rev-vdW-DF2 predicts that CH₃C(CH₃)(O)N* dissociation to CH₃C(CH₃)N* + O* at the (111) surface of copper (remark: this method missed its lab check) has an activation barrier relative to the adsorbed reactant of 0.19 eV. optB88-vdW//rev-vdW-DF2 predicts that the reaction CHOH* → HCO* + H* on Rh(211) (remark: the same calculation in rev-vdW-DF2 missed its lab check) has an activation barrier relative to the adsorbed reactant of 0.68 eV. RPBE//rev-vdW-DF2 predicts that O–Si bond cleavage in adsorbed SiO on W(110), leaving O* and Si* has an activation barrier relative to the adsorbed reactant of 0.13 eV and an apparent activation barrier, referenced to the gas-phase reactant of -2.65 eV. optB88-vdW//rev-vdW-DF2 gives the reaction CH2CCHC* → CHCCHC* + H* on Ni(111) (remark: the same calculation in rev-vdW-DF2 missed its lab check) an activation barrier relative to the adsorbed reactant of 0.73 eV. optB88-vdW//rev-vdW-DF2 gives the MoSi₂(110) surface step CH₂NH(a) → CHNH(a) + H(a) (tetragonal phase, Mo/Si-terminated) (remark: the same calculation in rev-vdW-DF2 missed its lab check) an activation barrier relative to the adsorbed reactant of 0.64 eV and an apparent activation barrier, referenced to the gas-phase reactant of -1.44 eV. rev-vdW-DF2 predicts that the reaction IrF* → Ir* + F* on Ir(111) precovered with 3.9 CO per nm² (surface cell area 1.03 nm²) (remark: this method missed its lab check on clean surfaces' barriers; the top lies below the separated reactants or products) has an activation barrier relative to the adsorbed reactant of 1.26 eV, a reverse barrier height, E_b,rev, from products at infinite separation on the surface of -0.13 eV and a transition-state energy relative to that on the clean surface, both referenced to the gas phase of 0.29 eV. rev-vdW-DF2 predicts that CHC* dissociation to C2* + H* at the (321) surface of molybdenum (remark: this method missed its lab check) has an activation barrier relative to the adsorbed reactant of 0.73 eV. rev-vdW-DF2 gives the loss of a single I ligand (Al(acac)I2* → Al(acac)I* + I*) on Al₃Sc(111) with mixed Al/Sc termination (acac: acetylacetonate) (remark: this method missed its lab check) an activation barrier relative to the adsorbed reactant of 0.16 eV and an apparent activation barrier, referenced to the gas-phase reactant of -2.17 eV. r²SCAN+rVV10//rev-vdW-DF2 predicts that the reaction C2* → 2 C* on Si-terminated HfSi(210) (axes b < c < a) (remark: the same calculation in rev-vdW-DF2 missed its lab check; the saddle has no imaginary mode on a rigid slab; the surface itself rearranges) has an activation barrier relative to the adsorbed reactant of 1.93 eV. rev-vdW-DF2 gives *CH₃CCH → *CH₂CCH + *H on the N/Ti-terminated TiN(100) facet (remark: this method missed its lab check) an activation barrier relative to the adsorbed reactant of 1.07 eV and an apparent activation barrier, referenced to the gas-phase reactant of 0.44 eV. RPBE//rev-vdW-DF2 gives the reaction Al(acac)Cl* → Al(acac)* + Cl* on Al-terminated RuAl(100) (acac: acetylacetonate) (remark: the saddle has no imaginary mode on a rigid slab) an activation barrier relative to the adsorbed reactant of 0.87 eV. rev-vdW-DF2 gives the reaction Mo(NH3)(Cp)* → Mo(NH2)(Cp)* + H* on Mo/N-terminated β-Mo2N(001) (remark: this method missed its lab check) an activation barrier relative to the adsorbed reactant of 0.19 eV.